Computed values

Task: estimate the r2SCAN result for a (110)-oriented Cu₂HgGeS₂Te₂ surface (Fmm2) (film thickness 11.6 Å).
Answer: calculated energy band gap 0.81 eV

Task: estimate the r2SCAN result for a neutral calcium-site vacancy (V(Ca)) in Ca₂Pt₆Si₃ (P31m) (supercell size: 33 atoms).
Answer: avg. 1NN radial relaxation around the defect (+ outward, − inward) -0.032 angstrom and greatest distance moved by any host atom 0.108 angstrom

Task: estimate the r2SCAN result for a (100) thin film of Mg₂ScSn₃ (thickness ≈ 9 Å, indexed as {110} in the underlying tetragonal cell).
Answer: DOS within ~0.2 eV of E_F 0.497 states/eV per atom

Q: What does HSE06 give for HfTaNiSi₂ (C2/m) (remark: doubtful: it includes the strain energy of another functional's geometry)?
A: The formation enthalpy is -0.82 eV/atom.

Q: What does SevenNet-0 (machine-learned potential) give for Ba₅SrS₄O₂ (C2/m)?
A: The formation enthalpy is -2.20 eV/atom.

Task: estimate the HSE06+D3 result for a sheet of ZrTeS4 (P2/m) (4 layers).
Answer: average nearest-neighbour interatomic distance 2.575 angstrom, thickness t measured between outermost atomic centres 21.02 angstrom and average spacing between neighboring layers 6.031 angstrom

Q: What does Stillinger-Weber (force field) give for ordered Hg₀.₂₅Cd₀.₇₅S (Amm2)?
A: The average volume per atom is 24.9 Å³ per atom.

Task: estimate the PBEsol result for a (101)-oriented Ca₄La₂As₃O₂ surface (I4/mmm) (film thickness 8.9 Å).
Answer: surface formation energy 0.83 J/m²

Q: What does LDA give for titanium on the silver site (Ti(Ag)) in chalcopyrite AgGaTe₂ (1 out of 8) (remark: doubtful: the moment doesn't fit the electron count, so bands are partly filled on this k-mesh)?
A: The net μ_spin per cell is 2.692 μ_B and the largest on-site spin moment is 1.993 μ_B.

Q: What does HSEsol give for a 2D sheet of HfTiSSe₃?
A: The VBM depth below vacuum is 5.95 eV.

Task: estimate the r2SCAN result for a (100) thin film of Fe₂Pd₈Ag (≈13-Å-thick layer with the outermost Fe substituted by Ni, indices in the ordered crystal's lattice basis).
Answer: work function φ 4.72 eV

Q: What does PET-OMat-S (machine-learned potential) give for a (112̄0)-oriented Ti₂AgAl₃ surface (P3m1) (film thickness 7.3 Å)?
A: The surface formation energy is 1.28 J/m².

Task: estimate the MACE-MPA-0+D3(BJ) (machine-learned potential) result for a neutral nitrogen-site vacancy (V(N)) (next to 3 Hf and 2 Zr) in Hf₂ZrN₄ (Cmcm) (pure-element reservoirs, 42-atom supercell).
Answer: defect formation energy 2.34 eV

Q: What does r²SCAN+rVV10 give for a (010)-oriented TaW₃ surface (Immm) (film thickness 6.7 Å) (remark: doubtful: it includes the strain energy of another functional's geometry)?
A: The surface formation energy is 3.80 J/m².

Task: estimate the PET-MAD-S 1.6 (machine-learned potential) result for the (010) surface of Rb2SrSn2Se4 (C2/m) (8.4 Å film).
Answer: surface formation energy 0.29 J/m²

Q: What does HSE06 give for manganese on the nickel site (Mn(Ni)) in HfNbNiSi₂ (C2/m) (1 out of 6)?
A: The DOS within ~0.4 eV of E_F is 0.352 states/eV per atom.